Computed values

At the LAK on r2SCAN geometries level, an O atom (bonded to 1 Ga and 3 Zn at 1.84 to 2.14 Å) in amorphous GaZnO_x (Ga/Zn = 1/2) (defect-free, melt-quenched sample 7) (remark: such values missed their lab check; a learned potential made the glass; the sign means little, as η is near 1) shows a C_Q (e²qQ/h) of ¹⁷O of 3.58 MHz. According to HSE06 on r2SCAN geometries, an O atom (bonded to 1 In and 2 Ga; 2.87 Å from the defect) at an O vacancy holding one H (charge -1; as H on metal; the missing O was bonded to 2 In and 1 Ga; nearest metals Ga at 1.9 Å, In at 2.3 Å, In at 2.5 Å, In at 3.6 Å and Ga at 3.7 Å) in amorphous InGaO_x (In/Ga = 1/1) (remark: such values missed their lab check; a learned potential made the glass; it may ionize in a larger cell; metals trap two of the electrons, and in HSE06 such forms are almost never as stable as charge +1) has a C_Q (e²qQ/h) of ¹⁷O of 6.22 MHz. According to HSE06 on r2SCAN geometries, an O atom (bonded to 3 In and 1 Zn; 3.06 Å from the defect) at an O vacancy holding one H (charge -1; as H on metal; the missing O was bonded to 1 In and 2 Ga; nearest metals In at 1.8 Å, Ga at 1.8 Å, Ga at 2.4 Å, Zn at 2.8 Å and In at 2.9 Å) in amorphous 2:3:1 indium-gallium-zinc oxide (remark: such values missed their lab check; a learned potential made the glass; metals trap two of the electrons, and in HSE06 such forms are almost never as stable as charge +1) has a C_Q (e²qQ/h) of ¹⁷O of -1.61 MHz. According to r2SCAN with semicore states, an O atom (bonded to 3 In and 1 Zn at 1.97 to 2.39 Å) in amorphous In-Zn oxide (In:Zn = 5:1) (defect-free, quenched sample 3) (remark: such values missed their lab check; a learned potential made the glass) has a C_Q (e²qQ/h) of ¹⁷O of -2.30 MHz. At the r2SCAN level, an O atom (bonded to 2 Ga and 1 Zn; 3.10 Å from the defect) at interstitial H (charge -1; as H on metal; nearest metals Ga at 1.6 Å, Zn at 2.2 Å, Zn at 2.8 Å, Ga at 2.9 Å and Ga at 3.0 Å) in amorphous GaZnO_x (Ga/Zn = 5/1) (remark: such values missed their lab check; a learned potential made the glass; usually not the lowest form at this charge) shows a C_Q (e²qQ/h) of ¹⁷O of 5.82 MHz and a quadrupolar asymmetry of 0.50. According to LAK on r2SCAN geometries, an O atom (bonded to 1 In and 2 Ga; 3.75 Å from the defect) at interstitial H (charge -1; as a hydroxyl; nearest metals Ga at 2.3 Å, Ga at 2.5 Å, Ga at 2.5 Å, Ga at 2.9 Å and In at 3.3 Å) in amorphous 1:4:1 indium-gallium-zinc oxide (remark: such values missed their lab check; a learned potential made the glass; metals trap two of the electrons, and in HSE06 such forms are almost never as stable as charge +1; includes a lasting rearrangement of the glass) has a C_Q (e²qQ/h) of ¹⁷O of 5.16 MHz. At the HSE06 on r2SCAN geometries level, an O atom (bonded to 1 In and 3 Zn; 2.91 Å from the defect) at an O vacancy holding one H (charge +1; as H on metal; the missing O was bonded to 3 In and 1 Zn; nearest metals In at 2.0 Å, Zn at 2.3 Å, In at 2.4 Å, In at 2.5 Å and Zn at 2.8 Å) in amorphous 2:1:3 indium-gallium-zinc oxide (remark: such values missed their lab check; a learned potential made the glass) shows a C_Q (e²qQ/h) of ¹⁷O of 2.87 MHz. At the LAK on r2SCAN geometries level, an O atom (bonded to 3 In and 1 Ga at 2.12 to 2.20 Å) in amorphous InGaO_x (In/Ga = 1/2) (defect-free, melt-quenched sample 5) (remark: such values missed their lab check; a learned potential made the glass) shows a C_Q (e²qQ/h) of ¹⁷O of 2.15 MHz.